Simulation summary

a-SiO₂ with an OH site density of 4.1 sites/nm², reaction [C2H3O2]* + HfCl4 → Cl* + [C2H3O2]HfCl3 at a full inhibitor layer of acetic acid (bound by AcOH + OH* → C2H3O2* + H2O; 3.4 per nm²), less one molecule per cell,, 1.45 nm² supercell, gas pressure 10 Pa
functional: transition-state theory on r2SCAN+rVV10
remark: not checked against measurements; one patch of a glass that a learned potential made; the slab has a lower form; with estimated vibrations
log10 of the attempt frequency for reaction from the adsorbed state in s⁻¹ at 250 °C: 13.1
base-10 logarithm of the unimolecular rate constant from the adsorbed state in s⁻¹ at 250 °C: -1.3

bare Ru(0001), reaction [C4H7O]* + Hf(NEtMe)4 → NEtMe* + [C4H7O]Hf(NEtMe)3* (Hf(NEtMe)4 = tetrakis(ethylmethylamido)hafnium) at a full inhibitor layer of butanal (bound by butanal → C4H7O* + ½ H2; 3.8 per nm²), less one molecule per cell,, 1.57 nm² cell, gas at 10 Pa
functional: transition-state theory on r2SCAN+rVV10
remark: not checked against measurements; with estimated vibrations
log10 of the attempt frequency for reaction from the adsorbed state in s⁻¹ at 250 °C: 9.7
base-10 logarithm of the unimolecular rate constant from the adsorbed state in s⁻¹ at 250 °C: 1.1

a-HfO₂ with an OH site density of 6.7 sites/nm², reaction Ru(tmm)(CO)3 → Ru(tmm)(CO)2* + CO (Ru(tmm)(CO)3 = tricarbonyl(trimethylenemethane)ruthenium) at a full inhibitor layer of butanethiol (bound by BuSH + OH* → C4H9S* + H2O; 3.3 per nm²), less one molecule per cell,, 1.19 nm² supercell, gas pressure 10 Pa
functional: transition-state theory on r2SCAN+rVV10
remark: not checked against measurements; a higher saddle may lie on the way; a spectator ligand has slipped on or left its metal; an unconfirmed saddle; one patch of a glass that a learned potential made; with estimated vibrations
log10 of the attempt frequency for reaction from the adsorbed state in s⁻¹ at 250 °C: 13.2

amorphous Si₃N₄ surface with 4.3 NH₂ nm⁻² and 4.3 NH nm⁻², reaction N-H* + HfCl4 → N-HfCl3* + HCl at a full inhibitor layer of butyltrihydroxysilane (bound by Si(nBu)(OH)3 + NH2* → SiC4H11O3* + NH3; 3.4 per nm²), less one molecule per cell,, 1.16 nm² supercell, gas pressure 10 Pa
functional: transition-state theory on r2SCAN+rVV10
remark: not checked against measurements; an unconfirmed saddle; its edge-sharing tetrahedra may be unusually reactive; one patch of a glass that a learned potential made; the reference layer relaxed to a lower form; the slab has a lower form; with estimated vibrations
log10 of the attempt frequency for reaction from the adsorbed state in s⁻¹ at 250 °C: 13.1
base-10 logarithm of the unimolecular rate constant from the adsorbed state in s⁻¹ at 250 °C: -3.8

amorphous Al2O3 with 7.2 OH per nm², reaction O-[C4H12NSi]* + Hf(NMe2)4 → O-Hf(NMe2)3* + [C4H12NSi]NMe2 (Hf(NMe2)4 = tetrakis(dimethylamido)hafnium) at a full inhibitor layer of bis(dimethylamino)dimethylsilane (bound by SiMe2(NMe2)2 + H* → SiC4H12N* + C2H7N; 1.8 per nm²), less one molecule per cell,, 1.11 nm² cell, gas at 10 Pa
functional: transition-state theory on r2SCAN+rVV10
remark: not checked against measurements; crowded by its periodic images; from a constrained structure, not a true saddle; one patch of a glass that a learned potential made; the slab has a lower form; with estimated vibrations
log10 of the attempt frequency for reaction from the adsorbed state in s⁻¹ at 250 °C: 13.1
base-10 logarithm of the unimolecular rate constant from the adsorbed state in s⁻¹ at 250 °C: -1.8

bare tungsten(110), reaction SiMe3Cl → SiMe3* + Cl* (SiMe3Cl = chlorotrimethylsilane), 1.13 nm² supercell, gas pressure 10 Pa
functional: transition-state theory on r2SCAN+rVV10
remark: this method missed its lab check on sticking probabilities
log10 of the attempt frequency for reaction from the adsorbed state in s⁻¹ at 250 °C: 12.0
base-10 logarithm of the unimolecular rate constant from the adsorbed state in s⁻¹ at 250 °C: 7.5